First-principles data

We ran hybrid DFT (HSE06) on V_C near the interface of 4H-SiC with SiO2 on both polar c-plane faces (6.4 Å deep in 4H-SiC from interface 1, SiO2 on the (0001) Si face, 4-fold Si-coordinated site) (remark: one site in one model; this method missed its lab check) and found that its position of the +2/+1 charge transition level relative to the valence-band maximum of 4H-SiC is 1.55 eV, its ε(+2/+1) relative to the conduction band minimum of 4H-SiC, measured downward is 1.59 eV, its (+2/+1) charge transition level above the a-SiO2 VBM is 3.63 eV, its E_CBM(a-SiO2) − ε(+2/+1) is 3.84 eV, its position of the +1/0 charge transition level relative to the valence-band maximum of 4H-SiC is 1.62 eV and its ε(+1/0) relative to the conduction band minimum of 4H-SiC, measured downward is 1.52 eV.